1. Na2Mn3O7 (P-1), N substituting for O (site 5 of 7), 1 in 14: r2SCAN meta-GGA (remark: doubtful: it includes the strain energy of another functional's geometry) substitutional energy 4.24 eV
2. AlN, slab model of the (110) surface, about 11 Å thick, with boron in place of the outermost aluminum: HSE06@PBE IP 7.35 eV
3. monoclinic C (#12), neutral vacancy (site 1 of 2), 36-atom cell, μi = μi(pure element): rev-vdW-DF2 formation energy E_f 7.79 eV
4. BaSrPt2As2 (P-3m1), neutral Ba vacancy, 24-atom cell, from the pure elements: MACE-MPA-0 (machine-learned potential) formation energy E_f 3.59 eV
5. rhombohedral InGaAl₂O₆ (#146): DFT (PBE) electron effective mass m* 0.30 m_e
6. tetragonal Pb₂TiNbO₆ (#123), neutral O interstitial, 30-atom cell, μi = μi(pure element): DFT (PBEsol) formation energy E_f -1.85 eV
7. tetragonal YPt₂Ga₂(100) surface (#139), thickness t = 4.1 Å: DFT (PBE) average nearest-neighbour interatomic distance 2.525 Å, geometric slab thickness excluding atomic radii 3.341 Å, shortest interatomic distance 2.470 Å
8. AlB2-type HfB₂ (#191), +1.6% biaxial strain in the (0001) plane: LAK electronic density of states near the Fermi level (within about 0.4 eV) 0.084 states/eV per atom